* Mg2Pb4Se5I (P2/m), close pair: r2SCAN shortest distance between the two I atoms 4.131 Å
* tetragonal LaScTiIr2 (I-4m2), (100)-oriented surface, 6.4 Å film: vdW-DF work function 2.94 eV
* orthorhombic TiTe5 (Cmcm): PET-OMat-S (machine-learned potential) (remark: doubtful: it includes the strain energy of another functional's geometry) energy of formation -0.35 eV per atom
* cubic Ba2MgH6 (Fm-3m), antimony substituting for magnesium, 1 in 8: r2SCAN+D3(BJ)-ATM substitution energy 4.98 eV
* rhombohedral MgLa2GeO6 (R-3), arsenic substituting for oxygen, 1 in 18: HSE06 calculated widest gap near the Fermi level 1.544 eV, calculated gap between filled and empty levels 0.000 eV
* tetragonal Ni4CuAl5 (P4/mmm): MACE-MPA-0 (machine-learned potential) volume 12.2 Å³ per atom
* orthorhombic Cr2Pd3Pt3 (Fmmm): LDA (remark: doubtful: a label or description may not fit the structure that was computed) magnetocrystalline anisotropy (positive for an easy axis) 0.512 meV/atom, magnetocrystalline anisotropy per volume (positive for an easy axis) 5.923 MJ/m³, orbital moment of the most magnetic element 0.069 μB
* RhBr3, free-standing 2D crystal: HISS ionization potential 7.79 eV
* Nb6Zn7 (R-3m), Ta substituting for Nb (15-fold site), 1 in 24: SOGGA (remark: doubtful: it includes the strain energy of another functional's geometry) substitution energy -0.01 eV
* hexagonal Sc3IrGa5 (P-62m), (10-10)-oriented surface, 22.8 Å film: HISS work function 3.75 eV
* monoclinic ordered In0.6Ga0.4P (Cm), aluminum substituting for indium (site 1 of 3), 1 in 9: PBEsol substitution energy -0.77 eV
* orthorhombic In2AlN2P (Imm2): LDA calculated band gap 0.00 eV